| Formula | Case | Functional | Remark | Average bond length for the stretching mode [Å] |
|---|---|---|---|---|
| Si(001)-2×1 with adsorbed H on all spectator sites | band of the Ge-H stretch of GeH bonded to Ge and two Si (one mode per cell) at the reacting site after the step SiH4(g) → SiH3* + H* (at the two atoms of one dimer (bare Ge and bare Ge)), computational cell 2.4 nm² in area | rev-vdW-DF2 | the product may have lower forms | 1.555 |